First-principles data

With HSE06+SOC, we obtain for Ge/Si0.4375Ge0.5625 on Si0.25Ge0.75(001) an electron barrier from the first layer into the second of -0.228 eV, a hole barrier from the first layer into the second of 0.378 eV, a calculated first layer's gap of 0.704 eV and a calculated second layer's gap of 0.855 eV.

With r2SCAN+rVV10 with HSE06 band edges, we obtain for Pbcn Mo2C(101) on F-43m BAs(111)B, fit 2 (remark: this method failed a lab check: a barrier's change between two metals on one substrate) an electron barrier of 1.39 eV and a hole barrier of 0.362 eV.